DFT results

With r2SCAN+rVV10, we obtain for Si-Al-O-N glass (cation ratio Si:Al = 90:10, N/(N+O) = 0.2) (remark: a learned potential made the glass; this method failed its lab check; its conductivities tend to be low) a thermal conductivity (Allen-Feldman, 100 K) of 0.446 W/m-K, a thermal conductivity (Allen-Feldman, 150 K) of 0.661 W/m-K, a thermal conductivity (Allen-Feldman, 200 K) of 0.817 W/m-K, a thermal conductivity (Allen-Feldman, 250 K) of 0.932 W/m-K, a thermal conductivity (Allen-Feldman, 400 K) of 1.14 W/m-K and a thermal conductivity (Allen-Feldman, 500 K) of 1.21 W/m-K.